Computed values

transition-state theory on r2SCAN+rVV10 gives dimethylbis(methylcyclopentadienyl)hafnium adsorbed on a full inhibitor layer of acetic acid (bound by AcOH + OH* → C2H3O2* + H2O; 3.4 per nm²), less one molecule per cell, on amorphous SiO2 surface with an OH density of 4.1 nm⁻² (surface cell area 1.45 nm²) (remark: not checked against measurements; one patch of a glass that a learned potential made; the slab has a lower form; with estimated vibrations) a Arrhenius activation energy of molecular desorption (250 °C) of 0.69 eV, a log10 of the prefactor of molecular desorption in s⁻¹ (250 °C) of 18.4, a log10 of the rate constant of molecular desorption in s⁻¹ (150 °C) of 10.2, a log10 of the rate constant of molecular desorption in s⁻¹ (250 °C) of 11.8 and a log10 of the rate constant of molecular desorption in s⁻¹ (350 °C) of 12.8.